dissociation of adsorbed BH3 into adsorbed BH2 and H on Mo(321)
functional: RPBE//rev-vdW-DF2
remark: not checked against measurements
ΔEr (each adsorbed species calculated separately): -0.70 eV

reaction Ru(C2H5)Cp(CO)2* → Ru(CH3CH)Cp(CO)2* + H* on Ru(10-15)
functional: rev-vdW-DF2
remark: this method puts whole depositions too far uphill
ΔEr (each adsorbed species calculated separately): -0.65 eV